Simulation summary

[r2SCAN] low-density non-crystalline InGaZnO₄ (mass density 5.24 g/cm³), In atom (neighbours O at 2.09, 2.12, 2.13, 2.16 and 2.26 Å; nearest metal In at 3.16 Å; 4.21 Å from the defect) at an O vacancy (charge +1; the missing O was bonded to 2 Ga and 1 Zn; nearest metals Ga at 1.8 Å, Ga at 1.8 Å, Zn at 2.2 Å, Ga at 3.2 Å and In at 3.4 Å) (remark: not checked against measurements; a learned potential made the glass; this method's Ga and In couplings were 30 to 70% too small in two measured radicals; the isotropic part lacks core polarization; this form is never the stable one in HSE06): isotropic ¹¹⁵In hyperfine coupling = 113 MHz, principal ¹¹⁵In hyperfine value (smallest in size) = 109 MHz, principal ¹¹⁵In hyperfine value (middle in size) = 109 MHz, principal ¹¹⁵In hyperfine value (largest in size) = 121 MHz